First-principles data

Ti–N bond scission in Ti(OH)3-NHTi(OH)3 (oxidized Ti nitride surface cluster) by aqueous H2O2 with retention of the O–O bond, 3 further explicit waters, etchant at 1 mol/L, a path on which the metal first binds the new group by PBE0-D3(BJ)/SMD//B3LYP-D4 (remark: this method missed its lab check; the change with temperature is unreliable; the metal has fewer neighbors than in many solids, so may react far more easily than its film; the metal may hold too few waters; ωB97M-V's barriers on metals are below measured ones; forms with a further bridge, which can be much lower, were left out) -> log10 of the Eyring rate constant per bond (s⁻¹) at 80 °C and 1 M etchant 8.1
the aqueous cleavage of the Ge-Ge bond of Ge(OH)3-GeH3 (a cluster model of germanium) by HF with H3O⁺, 3 further explicit waters, etchant at 1 mol/L, its parts already together, associative path by ωB97M-V/C-PCM//B3LYP-D4 (remark: this method missed its lab check; the change with temperature is unreliable; ωB97M-V's barriers for Ge and SiGe are far above those from measured etch rates) -> log10(k_Eyring/s⁻¹) per bond at 80 °C with 1 mol/L pre-associated etchant -19.4
the aqueous cleavage of the Ge-O bond of Ge(OH)3-OSiH3 (a cluster model of SiGe's oxide) by HF, 6 further explicit waters, etchant at 1 mol/L, associative path by LC-ωPBE-D3(BJ)/SMD//B3LYP-D4 (remark: this method missed its lab check; the change with temperature is unreliable) -> log10 of the Eyring rate constant per bond (s⁻¹) at 80 °C and 1 M etchant 4.9
Si-Ge bond oxidation by H2O2 + NH3 in water (SiGe, cluster model SiH3-GeH3), 3 further explicit waters, etchant at 1 mol/L, its parts already together, multistep oxidation by LC-ωPBE-D3(BJ)/SMD//B3LYP-D4 (remark: this method missed its lab check; the change with temperature is unreliable; ωB97M-V's barriers for Ge and SiGe are far above those from measured etch rates) -> log10(k_Eyring/s⁻¹) per bond at 80 °C with 1 mol/L pre-associated etchant -3.6
aqueous Sn(OH)-OSnOH + H3PO4 reaction (Sn–O cleavage, SnO cluster model), 3 further explicit waters, etchant at 1 mol/L, a path on which the metal first binds the new group by ωB97M-V/C-PCM//B3LYP-D4 (remark: this method missed its lab check; the change with temperature is unreliable; rough, as its top isn't a saddle; the metal has fewer neighbors than in many solids, so may react far more easily than its film; the metal may hold too few waters; ωB97M-V's barriers on metals are below measured ones; forms with a further bridge, which can be much lower, were left out) -> log10 of the Eyring rate constant per bond (s⁻¹) at 80 °C and 1 M etchant 8.2, log10 of the Eyring rate constant per bond (s⁻¹) at 160 °C and 1 M etchant 8.8
Si-O bond breaking in SiH(CH3)2-OSiH3 by acid hydrolysis with aqueous H3O⁺, as a cluster model of a silylated oxide or low-k film, 3 further explicit waters, etchant at 1 mol/L, associative path by r²SCAN-D4/SMD//B3LYP-D4 (remark: this method missed its lab check; the change with temperature is unreliable; probably too high, as the hydronium must stay beside the bond) -> log10 of the Eyring rate constant per bond (s⁻¹) at 80 °C and 1 M etchant -1.8, log10 of the Eyring rate constant per bond (s⁻¹) at 160 °C and 1 M etchant -0.8
Si–Si backbond rupture by NH2O⁻ in an aqueous medium at a Si(111) site modeled as a SiH-Si corner of a Si10 cage with H termination, 3 further explicit waters, etchant at 1 mol/L, associative path by LC-ωPBE-D3(BJ)/SMD//B3LYP-D4 (remark: this method missed its lab check; the change with temperature is unreliable) -> log10 of the Eyring rate constant per bond (s⁻¹) at 80 °C and 1 M etchant -1.7
aqueous oxidation of the Si-P bond of SiH2(OH)-PH2 (a cluster model of phosphorus-doped silicon) by H2O2 with HCl, 3 further explicit waters, etchant at 1 mol/L, its parts already together, multistep oxidation by LC-ωPBE-D3(BJ)/SMD//B3LYP-D4 (remark: this method missed its lab check; the change with temperature is unreliable) -> log10(k_Eyring/s⁻¹) per bond at 80 °C with 1 mol/L pre-associated etchant -5.4
wet chemical oxidation of the Ge-Si bond in SiGe (cluster model GeH2(SiH3)-SiH3) by aqueous H2O2, 6 further explicit waters, etchant at 1 mol/L, multistep oxidation by PBE0-D3(BJ)/SMD//B3LYP-D4 (remark: this method missed its lab check; the change with temperature is unreliable; a lower path may exist; ωB97M-V's barriers for Ge and SiGe are far above those from measured etch rates) -> log10 of the Eyring rate constant per bond (s⁻¹) at 80 °C and 1 M etchant -6.9
solution-phase oxidation of the Si-Si linkage of Si(OH)3-Si(GeH3)3 (a molecular cluster representing SiGe) by CH3C(O)OOH in water, 3 further explicit waters, etchant at 1 mol/L, multistep oxidation by r²SCAN-D4/SMD//B3LYP-D4 (remark: this method missed its lab check; the change with temperature is unreliable) -> log10 of the Eyring rate constant per bond (s⁻¹) at 80 °C and 1 M etchant 1.9
aqueous Si(OH)3-OSiH3 + H3PO4 reaction (Si–O cleavage, SiO2 cluster model), no further explicit waters, etchant at 1 mol/L, associative path by LC-ωPBE-D3(BJ)/SMD//B3LYP-D4 (remark: this method missed its lab check; the change with temperature is unreliable) -> log10 of the Eyring rate constant per bond (s⁻¹) at 80 °C and 1 M etchant 0.2, log10 of the Eyring rate constant per bond (s⁻¹) at 160 °C and 1 M etchant 0.7
aqueous-phase oxidation of SiH2(SiH3)-SiH3 (a model cluster for silicon) by HO2⁻ at the Si-Si bond, no further explicit waters, etchant at 1 mol/L, multistep oxidation by LC-ωPBE-D3(BJ)/SMD//B3LYP-D4 (remark: this method missed its lab check; the change with temperature is unreliable; with so few waters the barrier may be far off) -> log10 of the Eyring rate constant per bond (s⁻¹) at 80 °C and 1 M etchant 5.3
the aqueous cleavage of the Si-N bond of SiF3-NHSi(CH3)3 (a cluster model of SiCN) by F⁻, 3 further explicit waters, etchant at 1 mol/L, associative path by ωB97M-V/C-PCM//B3LYP-D4 (remark: this method missed its lab check; the change with temperature is unreliable; ωB97M-V's Si-N barriers are far below those from measured etch rates) -> log10 of the Eyring rate constant per bond (s⁻¹) at 80 °C and 1 M etchant 5.7
the aqueous cleavage of the Al-P bond of Al(OH)2(H2O)-PH2 (a cluster model of AlP) by water, 3 further explicit waters, in pure water, hydrolysis by LC-ωPBE-D3(BJ)/SMD//B3LYP-D4 (remark: this method missed its lab check; the change with temperature is unreliable; the metal has fewer neighbors than in many solids, so may react far more easily than its film; the metal may hold too few waters; ωB97M-V's barriers on metals are below measured ones) -> log10 of the pseudo-first-order Eyring rate constant per bond in s⁻¹ at 80 °C in pure water 4.3, log10 of the pseudo-first-order Eyring rate constant per bond in s⁻¹ at 160 °C in pure water 5.1
aqueous hydrolysis of the Si-O bond of Si(NH2)2(OH)-OSiH3 (SiON cluster model) assisted by NH3, 3 further explicit waters, etchant at 1 mol/L, associative path by LC-ωPBE-D3(BJ)/SMD//B3LYP-D4 (remark: this method missed its lab check; the change with temperature is unreliable; probably overstates the barrier, as another protonated group would leave first) -> log10 of the Eyring rate constant per bond (s⁻¹) at 80 °C and 1 M etchant 1.1
aqueous InF2(H2O)-NHIn(OH)2(H2O) + H3PO4 reaction (In–N cleavage, InN cluster model), 3 further explicit waters, etchant at 1 mol/L, a path on which the metal first binds the new group by ωB97M-V/C-PCM//B3LYP-D4 (remark: this method missed its lab check; the change with temperature is unreliable; the metal has fewer neighbors than in many solids, so may react far more easily than its film; the metal may hold too few waters; ωB97M-V's barriers on metals are below measured ones; forms with a further bridge, which can be much lower, were left out) -> log10 of the Eyring rate constant per bond (s⁻¹) at 80 °C and 1 M etchant -1.6, log10 of the Eyring rate constant per bond (s⁻¹) at 160 °C and 1 M etchant 0.8